- Sr4 Zn1 (I4/m), (101) slab, 3.7 Å thick film: DFT (PBEsol) WF 2.64 eV
- Y4CSn2 (I4/mmm), (100) surface, 9.5 Å film: DFT (PBEsol) WF 3.30 eV
- LiAuP2 (C2/m), (010) surface, 11.3 Å film: DFT (PBEsol) WF 4.85 eV
- Co1 Ge1 Ni1 (Pmc21), (100) slab, 9.4 Å thick film: HISS (remark: doubtful) WF 4.78 eV